DFT results

With r²SCAN + dilute-defect thermodynamics, we obtain for Al6Re (Cmcm) (0.2 at.% excess Re) (remark: this method missed its lab check on diffusion in compounds) an effective activation energy of Al vacancy diffusion along the c axis at 300 °C (formation + migration) of 1.47 eV and an effective activation energy of Al interstitial diffusion along the c axis at 300 °C (formation + migration) of 2.06 eV.